DFT results

crystal, space group, theory, result
SrSb2Te4, "Cmcm, orthorhombic", r2SCAN+rVV10, mh* (∥ a) 0.24 m_e; effective mass of holes in the b direction 0.35 m_e; hole effective mass along c 0.39 m_e
C5H4BrNO3, Pna21, r2SCAN+rVV10, hole effective mass along c 13 m_e; mh* (∥ a) 14 m_e; effective mass of holes in the b direction 30 m_e